r2SCAN predicts that Cd5S2SeTe2 (space group No. 160) has an electron effective mass m* of 0.10 m₀.

PBEsol predicts that AlB2N3 (space group No. 156) has a wavenumber of the lowest-lying optical phonon at the Brillouin zone centre (negative if imaginary) of 235.1 cm^-1, an average lattice thermal conductivity at room temperature of 126.4 W/m-K, a κ_ph(300 K) perpendicular to the c axis of 143.5 W/m-K and a directionally averaged lattice thermal conductivity at room temperature without isotope scattering of 135.7 W/m-K.

PBEsol gives CsNaAu2F8 (space group No. 44) (remark: doubtful) an electron effective mass m* of 2.07 m₀.

B3PW91 predicts that silicon(IV) selenide (space group No. 164) has a calculated minimum direct energy gap of 2.285 eV.

r2SCAN gives Fe2Ni (space group No. 12) a DOS near E_F (about ±0.4 eV) of 0.952 states/eV per atom, a spin polarization near E_F of -72.11 % and a maximum site-projected spin moment of 2.958 μB.

r2SCAN predicts that Ca2GaAl (space group Cmcm) has a formation enthalpy of -0.41 eV atom⁻¹.

vdW-DF3-opt2 gives Sc2HfIr2 (space group No. 164) (under uniaxial strain of +0.75% in the [11-20] direction) an atomic volume of 19.5 Å3/atom.

r2SCAN predicts that In3GaSbAs3 (space group No. 38) (remark: doubtful: the gap is so narrow that the bands may be crossed or inverted) has a calculated VBM–CBM gap of 0.06 eV.